Within BLYP, CoPdSn2 (10-10) (space group P-3m1) (3.4 Å thick) (remark: doubtful: it includes the strain energy of another functional's geometry) is found to have an E_surf of 0.7 J m-2. The (110) surface of CrPt5 (space group P4/mmm) (3.8 Å film) was studied in HSE (remark: doubtful: it includes the strain energy of another functional's geometry), where its E_surf equals 2.3 J m-2. ZrTiGe (10-10) (space group P-62m) (18.3 Å thick) was studied in GGA-PBEsol, where its E_surf equals 2.4 J m-2. The (10-10) facet of kotulskite (palladium monotelluride) (14.4 Å thick) was studied in HSE03 (remark: doubtful: it includes the strain energy of another functional's geometry), where its E_surf equals 0.4 J m-2. The (100) surface of SrZnOTe (space group Cmc21) (6.4 Å film) was studied in HSE, where its E_surf equals 0.4 J m-2. Within HSE12s+SOC, Ca2LaY (110) (space group P4mm) (7.9 Å thick) (remark: doubtful: it includes the strain energy of another functional's geometry) is found to have an E_surf of 0.6 J m-2. The (10-10) surface of Cu5In (space group P-62m) (11.9 Å film) was studied in GGA-PBEsol, where its E_surf equals 1.7 J m-2. SrLaAuGe (110) (space group F-43m) (10.6 Å thick) was studied in WC (remark: doubtful: it includes the strain energy of another functional's geometry), where its E_surf equals 0.8 J m-2.